{"compound": "Ba3BiN", "space_group": "P63/mmc", "method": "AMSET without the carriers' screening of phonons (r2SCAN's bands fitted to HSE06's, with spin-orbit coupling)", "share of polar phonons in the pure crystal's scattering of holes at 600 K [%]": 99, "ratio of the best axis's peak power factor with holes at 600 K by AMSET to the worst axis's at that doping": 1.9, "peak power factor with holes at 600 K by AMSET along the best axis [μW/(cm K²)]": 6.0, "conductivity with 10¹⁹ holes per cm³ at 600 K by AMSET [S/cm]": 48, "mobility with 10¹⁹ holes per cm³ at 600 K by AMSET [cm²/(V s)]": 30}
{"compound": "orthorhombic K₂ZnSe₂", "space_group": "Ibam", "method": "AMSET without the carriers' screening of phonons (r2SCAN's bands fitted to HSE06's, with spin-orbit coupling)", "share of polar phonons in the pure crystal's scattering of holes at 600 K [%]": 98, "ratio of the best axis's peak power factor with holes at 600 K by AMSET to the worst axis's at that doping": 2.4, "peak power factor with holes at 600 K by AMSET along the best axis [μW/(cm K²)]": 2.4, "conductivity with 10¹⁹ holes per cm³ at 600 K by AMSET [S/cm]": 1, "mobility with 10¹⁹ holes per cm³ at 600 K by AMSET [cm²/(V s)]": 1}
{"compound": "chalcopyrite LiInSe₂", "space_group": "I-42d", "method": "AMSET without the carriers' screening of phonons (r2SCAN's bands fitted to HSE06's, with spin-orbit coupling)", "share of polar phonons in the pure crystal's scattering of holes at 600 K [%]": 95, "ratio of the best axis's peak power factor with holes at 600 K by AMSET to the worst axis's at that doping": 1.0, "peak power factor with holes at 600 K by AMSET along the best axis [μW/(cm K²)]": 7.6, "conductivity with 10¹⁹ holes per cm³ at 600 K by AMSET [S/cm]": 10, "mobility with 10¹⁹ holes per cm³ at 600 K by AMSET [cm²/(V s)]": 6}
{"compound": "orthorhombic Li₂PtO₂", "space_group": "Immm", "method": "AMSET without the carriers' screening of phonons (r2SCAN's bands fitted to HSE06's, with spin-orbit coupling)", "share of polar phonons in the pure crystal's scattering of holes at 600 K [%]": 96, "ratio of the best axis's peak power factor with holes at 600 K by AMSET to the worst axis's at that doping": 6.3, "peak power factor with holes at 600 K by AMSET along the best axis [μW/(cm K²)]": 10.4, "conductivity with 10¹⁹ holes per cm³ at 600 K by AMSET [S/cm]": 3, "mobility with 10¹⁹ holes per cm³ at 600 K by AMSET [cm²/(V s)]": 2}
{"compound": "Li2SrSiTe4", "space_group": "I-42m", "method": "AMSET without the carriers' screening of phonons (r2SCAN's bands fitted to HSE06's, with spin-orbit coupling)", "share of polar phonons in the pure crystal's scattering of holes at 600 K [%]": 99, "ratio of the best axis's peak power factor with holes at 600 K by AMSET to the worst axis's at that doping": 1.9, "peak power factor with holes at 600 K by AMSET along the best axis [μW/(cm K²)]": 3.9, "conductivity with 10¹⁹ holes per cm³ at 600 K by AMSET [S/cm]": 22, "mobility with 10¹⁹ holes per cm³ at 600 K by AMSET [cm²/(V s)]": 14}
{"compound": "HgCdS2", "space_group": "Pna21", "method": "AMSET without the carriers' screening of phonons (r2SCAN's bands fitted to HSE06's, with spin-orbit coupling)", "share of polar phonons in the pure crystal's scattering of holes at 600 K [%]": 94, "ratio of the best axis's peak power factor with holes at 600 K by AMSET to the worst axis's at that doping": 1.3, "peak power factor with holes at 600 K by AMSET along the best axis [μW/(cm K²)]": 11.1, "conductivity with 10¹⁹ holes per cm³ at 600 K by AMSET [S/cm]": 8, "mobility with 10¹⁹ holes per cm³ at 600 K by AMSET [cm²/(V s)]": 5}
{"compound": "chalcopyrite CuAlSe₂", "method": "AMSET without the carriers' screening of phonons (r2SCAN's bands fitted to HSE06's, with spin-orbit coupling)", "share of polar phonons in the pure crystal's scattering of holes at 600 K [%]": 98, "ratio of the best axis's peak power factor with holes at 600 K by AMSET to the worst axis's at that doping": 1.2, "peak power factor with holes at 600 K by AMSET along the best axis [μW/(cm K²)]": 18.5, "conductivity with 10¹⁹ holes per cm³ at 600 K by AMSET [S/cm]": 20, "mobility with 10¹⁹ holes per cm³ at 600 K by AMSET [cm²/(V s)]": 12}